Bi3SbTe6 (Cm) by PBE+D3(BJ) → atomic volume 33.1 Å^3/atom
CdMg2ZnO4 (Amm2) by MACE-MPA-0 (machine-learned potential) → isotropic aggregate V_S 2.529 km s⁻¹, Debye temperature from elastic constants 351.9 K
Mg3MnTe4 (P-4m2), neutral Mg_{i} defect, 32-atom supercell, elemental reference states by LDA (remark: doubtful: it includes the strain energy of another functional's geometry) → formation energy E_f 0.34 eV
Mo2S3Se (P21/m), sheet, 2 layers by r2SCAN → calculated smallest direct gap 1.707 eV
InGaAl4As6 (P2), neutral As vacancy (next to 2 Al, 1 Ga and 1 In), 24-atom cell, from the pure elements by PET-OMat-S (machine-learned potential) → formation energy E_f 2.81 eV
BaHg (Pm-3m), Al_{Hg} defect, 1 of 16 replaced by PBE → substitutional energy 0.95 eV
In2Al2N3As (Cm) by LDA (remark: doubtful: it includes the strain energy of another functional's geometry) → formation enthalpy -0.61 eV atom⁻¹
Ga2AlP2As (Imm2) by PBE0@PBE → calculated energy band gap 2.78 eV
Ag2PdO2 (010) surface (Immm), 6.8-Å-thick slab by r2SCAN → surface energy per unit area 0.95 J/m²
MoSeTe (P6_3mc) by r2SCAN → calculated smallest direct gap 1.402 eV
chalcopyrite MgSiAs2 (I-42d), (110) surface, 6.3 Å film by r2SCAN → VBM depth below vacuum 5.26 eV
Hf3S5Se, 2D sheet by PBE → VBM depth below vacuum 6.24 eV
NaLiSe (F-43m), (110) surface, 4.6 Å film by PBEsol (remark: doubtful: the cells may differ in a second way, such as a distortion that only some of them made, so their differences needn't come from the stated change) → calculated smallest direct gap 2.462 eV
Sn3SSe5 (P31m), 2D sheet, number of layers: 2 by rev-vdW-DF2 (remark: doubtful) → VBM depth below vacuum 6.28 eV
HfZrSe3Te (Pm) by PBE → electronic DOS in a window of about ±0.4 eV centered on the Fermi energy 0.136 states/eV per atom
CdTe by PET-OMat-S (machine-learned potential) → formation enthalpy -0.46 eV atom⁻¹ [lab value: formation enthalpy -22.1 kcal/mol (zincblende)]
WMoN2 (10-10) surface (P-3m1), 7.3-Å-thick slab by LDA → vacuum work function 4.72 eV
GeSi3 (R3m) by HSE06 → calculated smallest direct gap 1.838 eV
TiSi (100) surface (Cmmm), 9.0-Å-thick slab by PBE (remark: doubtful: it includes the strain energy of another functional's geometry) → surface energy per unit area 1.48 J/m²
Ga2PN (P-4m2) by PBEsol → atomic volume 15.8 Å^3/atom
GaP, (110) surface slab, with a thickness of about 10 Å by PBE+D4 → EA 4.36 eV
Li2TaNbO6 (R-3) by revPBE → hole effective mass (harmonic mean over directions) 1.886 m_0
Hf2InC MAX phase (P63/mmc), neutral Hf-on-In antisite, 32-atom cell, from the pure elements by PET-MAD-S 1.6 (machine-learned potential) → formation energy E_f 1.45 eV
rocksalt ScN (110) surface, 11.1-Å-thick slab by PBE (remark: doubtful: it includes the strain energy of another functional's geometry) → surface energy per unit area 2.74 J/m²
In3Ga3Se2STe3, 2D sheet by PBE (remark: doubtful: it includes the strain energy of another functional's geometry) → formation enthalpy -0.36 eV atom⁻¹
YScAlN3 (100) surface (C2/m), 14.4-Å-thick slab by LDA → VBM depth below vacuum 3.61 eV
FeNi2 (110) surface (Pmmm), 4.0-Å-thick slab by PBEsol → mean distance to the closest neighbouring atom 2.384 Å, separation of the film's two opposite outermost atomic planes 1.968 Å, shortest interatomic distance 2.373 Å
L10 NiPt (P4/mmm), (110) surface, 15.4 Å film by PBEsol → electronic DOS in a window of about ±0.2 eV centered on the Fermi energy 1.579 states/eV per atom, spin polarisation in the vicinity of the Fermi level -54.39 %, largest on-site spin moment 0.832 μ_B
SnSi3Ge4 (P-43m), Sb_{Sn} defect, 1 of 4 replaced by PBEsol → substitutional energy 0.56 eV
Co3Cu2AgSn2 (Pmm2) by PBEsol → Ag–neighbour distance averaged over the 12 closest atoms 2.744 Å
Sc3InN4 (R-3m), neutral N vacancy (next to 6 Sc), 32-atom cell by PBE → calculated largest eigenvalue gap in the neighborhood of the Fermi level 0.331 eV, calculated electronic gap between occupied and empty levels 0.000 eV
BiSbI6 (R3), 2D sheet, number of layers: 3 by revPBE+D3 → calculated energy band gap 2.21 eV